## a-Al<sub>2</sub>O<sub>3</sub> with W(110) top and bottom electrodes, Al atom (bonded to 3 O at 1.80 to 1.91 Å, 1 W at 2.65 Å and 1 Al at 2.81 Å; 2.4 Å into the amorphous Al2O3 from the electrode's outer plane) in a stack
r2SCAN ΔSCF results
remark: atoms' shifts narrowly missed their lab check; one small model of the interface; the stack has a lower, rebuilt form; the oxide's binding energies are probably too high
Al 2p core-electron binding energy (CEBE) from the Fermi level, with one-line calibration to experiment: 73.57 eV